Simulation summary

With PBEsol on r2SCAN+rVV10 geometries, we obtain for a shorted capacitor of tetragonal (P4mm) KNbO3 (001) between Au(001) electrodes (16 cation planes thick, ending in NbO2 below and KO above, fcc Au strained to fit the film, abrupt single-domain model, polarized toward the top interface, reached by spontaneous reversal from the opposite polarity) (remark: not checked against measurements; sensitive to the k-mesh; a band edge is near the Fermi level in r2SCAN+rVV10, so carriers may spill into the film) a normal component of the electric field within the film (negative if directed against the polarisation) of 3.8 MV/cm.
With RPBE-D3//r2SCAN+rVV10, we obtain for MoO<sub>2</sub>Cl<sub>2</sub> adsorbed on hydroxylated tetragonal SrTiO<sub>3</sub>(001), SrO-terminated, with 3.3 OH bridging two Sr and 3.3 lattice OH per nm² (molecular adsorption, coverage 0.83 nm⁻²) (remark: not checked against measurements; the real surface's reconstruction is left out; the surface is metastable, as it has a lower form; at best metastable, as a reacted form is lower in r2SCAN+rVV10) a ΔE<sub>ads</sub> (negative means binding) of -2.71 eV.
Calculations on a v<sub>Al</sub> center in theta-Al<sub>2</sub>O<sub>3</sub> (4-fold O-coordinated Al site, mean distance 1.77 Å, total magnetic moment 2 μB for q = -1 and 1 μB for q = -2, metastable configuration for q = -1) with DD-r2SCAN + one-dimensional multiphonon theory with HSE06 coupling (remark: from an extrapolated curve; near or past the s-wave limit, so it only shows fast capture; depends on where the coupling is taken; such values missed their lab check badly, and real capture can be far faster) yield a direct multiphonon-emission cross section for valence-band hole capture at room temperature, q = -2 of 2.6e-14 cm².
With B2GP-PLYP-D3(BJ)//ωB97X-D3(BJ), we obtain for the gas-phase ion-pair formation e⁻ + MoCl5(OSiMe3) → MoCl4(OSiMe3)⁺ + Cl⁻ + e⁻ (remark: not checked against measurements) a thermochemical threshold at 0 K of 6.33 eV.
Calculations on Li<sub>Ga</sub>–Mn<sub>Ga</sub> in wurtzite GaN (P6<sub>3</sub>mc, no. 186) (charge +1, spin 1/2, about Cs symmetry, nucleus: Ga with 4 N at 1.93 to 2.02 Å, 3.2 Å from the atom with the most spin, mean of 2 alike) with HSE06 (remark: the ground state is unsure; may not be the lowest state of this charge; may be spin-contaminated; the isotropic part lacks core polarization) yield an A<sub>iso</sub>(⁶⁹Ga) of 53.1 MHz and an axial hyperfine coupling constant b of ⁶⁹Ga (with A∥ = a + 2b) of 3.88 MHz.
Calculations on Mg on C's site next to interstitial H in C (Fd-3m) (net spin 2 μB at charge +1 and 1 μB at charge 0) with HSE06 yield a generalised configuration coordinate offset ΔQ between the +1 and 0 charge states of 0.74 amu^½ Å and a ΔR<sub>max</sub> between charge states +1 and 0 of 0.33 Å.
Calculations on adsorbed CH<sub>3</sub>CH(CH<sub>3</sub>)NCHCH on Ni–Si-terminated NiSi(010) (lattice constants ordered b < a < c) with optB88-vdW//rev-vdW-DF2 (remark: the same calculation in rev-vdW-DF2 missed its lab check) yield a formation energy referenced to gas-phase CH<sub>4</sub>, NH<sub>3</sub> and H<sub>2</sub> of 3.07 eV.
With ωB97M-V/SMD//B3LYP-D4, we obtain for the Si(OSiH<sub>3</sub>)F<sub>2</sub>-OSiH<sub>3</sub> cluster model of SiO<sub>2</sub> at the first transition state of silicon–oxygen bond scission by OH⁻ in water (4 further explicit waters, etchant at 1 mol/L, associative path; at this point: Si-O forms and H transfer) a WBI(Si–O_leaving) of 0.75, an IAO-derived charge of the silicon center of 2.01 e, an intrinsic atomic orbital (IAO) charge of the departing oxygen of -1.01 e and a Si-O WBO (bond being formed) of 0.20.
Calculations on Mg on Si's site next to Sc on Si's site in 4H-SiC (P63mc) (4H polytype, charge -1, spin 1, on the hexagonal site of Si and the quasi-cubic site of Si, about C1 symmetry, nucleus: Mg with 4 C at 2.06 to 2.14 Å, part of the defect, 2.09 Å from the atom with the most spin) with PBEsol on HSE06 geometries (remark: the ground state is unsure; the isotropic part lacks core polarization) yield an isotropic HFCC of magnesium-25 of 2.48 MHz and an axial component b of the ²⁵Mg hyperfine tensor (A<sub>∥</sub> = A<sub>iso</sub> + 2b) of -1.23 MHz.
Calculations on a Sn<sub>Al</sub> center in ordered Ga<sub>0.25</sub>Al<sub>0.75</sub>P (P-43m, no. 215) (atomically ordered alloy, each species in equilibrium with its pure elemental phase) with r2SCAN with HSE06 band edges (remark: not checked against measurements) yield a midgap formation energy of 1.45 eV and an equilibrium charge state for a mid-gap Fermi level of 1 e.
With r2SCAN+rVV10, we obtain for aniline adsorbed on bare Re(0001) (coverage 0.95 per nm², intact) an adsorbate net charge from Bader analysis of -0.60 e and a change in work function on adsorption (ΔΦ) of -1.51 eV.
With binary-encounter-Bethe (BEB) theory on G0W0 levels//ωB97X-D3(BJ), we obtain for gaseous VS2 (name: vanadium disulfide) (remark: not checked against measurements) a total electron ionization cross section at 70 eV of 12.4 Å², a total electron ionization cross section at 100 eV of 11.7 Å², a total electron ionization cross section at 200 eV of 9.02 Å², a total electron ionization cross section at 500 eV of 5.20 Å² and a total electron ionization cross section at 1000 eV of 3.13 Å².
Calculations on an O vacancy with added H and OH near the interface of SiO2 on Si0.5Ge0.5(001) strained to Si (d<sub>int</sub> = 0.3 Å (in Si<sub>0.5</sub>Ge<sub>0.5</sub>, from interface #1)) with r²SCAN (remark: one site in one model; shallow levels aren't counted; a lower structure may be missing) yield a charge state stable throughout the band gap of Si<sub>0.5</sub>Ge<sub>0.5</sub> of 0.00 e.
Calculations on Os on Zr's site in monoclinic ZrO2 (P21/c) (charge +1, spin 3/2, about C1 symmetry, nucleus: O with 1 Os at 1.94 Å and 2 Zr at 2.12 to 2.13 Å, 1.94 Å from the atom with the most spin) with DD-PBE0 on HSE06 geometries yield an isotropic ¹⁷O HFCC of -3.22 MHz, an axial component of the ¹⁷O hyperfine tensor, (A∥ − A<sub>iso</sub>)/2 of -3.80 MHz, a ¹⁷O quadrupole coupling constant of -4.02 MHz and a Voronoi spin population of the atom of 0.110 electrons.
With HSE06 on r2SCAN geometries, we obtain for carbon-doped GaP (F-43m) with a dopant concentration of 7.7×10²⁰ atoms/cm³ (3.12% of the phosphorus replaced) (periodic charge-neutral doping, pristine r2SCAN lattice constants, SOC not included) (remark: not checked against measurements) a relative band velocity at E<sub>F</sub> (doped/undoped, with the dopant-array band-folding correction) of 0.99, an unfolded spectral weight at the Fermi wave vector k<sub>F</sub> of 98 %, a C band character at E<sub>F</sub> of 2.0 % and a replaced-atom character of the undoped band at the Fermi surface of 2.3 %.
Calculations on the band of the Si-O stretch of OH bonded to Si (the lower in wavenumber of 2 such; one mode per cell) at the reacting site after the step O-H* + O-Hf(OH)3* → (O)2Hf(OH)2* + H2O (earlier: HfCl4 binds at O-H and loses Cl as HCl, then H2O replaces the grafted group's Cl with OH, releasing HCl (three times)) on amorphous SiO2 with 4.1 OH per nm² (1.5 nm² cell) with r2SCAN+rVV10 (remark: such values missed their lab check in r2SCAN+rVV10; one small patch, and a learned potential made the glass; the product may have lower forms) yield a band position (harmonic approximation) of 1011 cm-1 and a harmonic frequency with H replaced by D of 1011 cm-1.
Calculations on hydrogen interstitial (H_i) in a-In-Sn-Zn-O with In:Sn:Zn = 1:1:1 with HISS + transition-state theory with r2SCAN prefactors (remark: a learned potential made the glass; the activation energy is too high, to judge by measurements on In-Ga-Zn oxides) yield an inter-sample standard deviation of the diffusivity activation energy, charge state +1, between 100 and 400 °C of 0.25 eV.
Calculations on IrCl(CO)<sub>3</sub>* ⟶ Ir(CO)<sub>3</sub>* + Cl* on a 19.1 nm⁻² Ir-precovered, Si-terminated IrSi(011) surface (b < a < c) (supercell area of 1.57 nm²) with harmonic transition-state theory on rev-vdW-DF2 (remark: this method missed its lab check on clean surfaces' barriers; an adsorbed state may be short-lived; it may split as it lands; may be too fast, as any rise to the separated fragments isn't counted) yield a decadic logarithm of the forward rate coefficient in s⁻¹ at 200 °C of 10.7, a decadic logarithm of the forward rate coefficient in s⁻¹ at 300 °C of 10.9 and a decadic logarithm of the forward rate coefficient in s⁻¹ at 400 °C of 11.1.
With HSE06, we obtain for interstitial Ta in zinc-blende GaAs (F-43m) (charge +1, spin 1, about C3v symmetry, nucleus: As with 4 Ga at 2.38 to 2.46 Å, 5.08 Å from the atom with the most spin, mean of 3 alike) an arsenic-75 quadrupolar coupling constant C<sub>Q</sub> of 42.7 MHz, an electric field gradient asymmetry parameter of 0.10, a Voronoi spin population of the atom of 0.007 electrons, a N<sub>s</sub>↑ − N<sub>s</sub>↓ in the atom's PAW sphere of 0.002 electrons and a PAW-sphere p spin population of the atom of 0.003 electrons.
Calculations on isolated Au_ad on Cu(110) (biaxial tension, ε = 3%) with transition-state theory on PBEsol with r2SCAN+rVV10's prefactor (remark: not checked against measurements) yield a rate constant k<sub>hop</sub>(25 °C) per path, second easiest direction of 6.9e-09 s⁻¹, a rate constant k<sub>hop</sub>(100 °C) per path, second easiest direction of 8.9e-05 s⁻¹, a rate constant k<sub>hop</sub>(250 °C) per path, second easiest direction of 4.3 s⁻¹ and a rate constant k<sub>hop</sub>(400 °C) per path, second easiest direction of 1700 s⁻¹.
Calculations on a Ni<sub>Si</sub> center in sinoite (Si<sub>2</sub>N<sub>2</sub>O) (charge 0, spin 2, about C1 symmetry, nucleus: O with 1 Si at 1.60 Å and 1 Ni at 1.77 Å, 1.77 Å from the atom with the most spin) with PBEsol on HSE06 geometries yield an isotropic ¹⁷O HFCC of -16.6 MHz, an axial component of the ¹⁷O hyperfine tensor, (A∥ − A<sub>iso</sub>)/2 of -3.88 MHz, a ¹⁷O quadrupole coupling constant of -3.50 MHz and a Voronoi spin population of the atom of 0.287 electrons.
With r²SCAN, we obtain for a B<sub>Ge</sub> center in hexagonal GeO<sub>2</sub> (total magnetization (μB): 2 for q = +1, 1 for q = 0, metastable minimum for q = 0) (remark: the same atoms are lower as another defect; such energies were too low in their lab check) a vertical emission energy for radiative electron capture at charge state +1 of 3.26 eV and an E<sub>opt</sub> (vertical), hole photoionization to the valence band from charge +1 of 0.96 eV.
With PBEsol on r2SCAN geometries, we obtain for a Ga<sub>Pt</sub> center in PtAl<sub>2</sub> (Fm-3m, no. 225) (rich limits from the elemental reference phases or the onset of spontaneous vacancy formation, neglecting secondary compound phases) (remark: not checked against measurements) a solution energy of Ga under Pt-rich conditions, relative to bulk Ga of 2.12 eV and a solution energy of Ga under Al-rich conditions, relative to bulk Ga of -0.48 eV.
Calculations on Ti on In's site next to Zn on In's site in bixbyite In2O3 (Ia-3) (charge 0, on the In site with 6 O at 2.18 Å and the In site with 6 O at 2.13 to 2.23 Å, atom: O with 1 Ti at 1.86 Å and 2 In at 2.15 to 2.26 Å, 1.9 Å from the defect) with PBEsol ΔSCF on r2SCAN geometries (remark: such values missed their lab check) yield a ΔBE(O 1s) vs. defect-free bulk of -0.21 eV.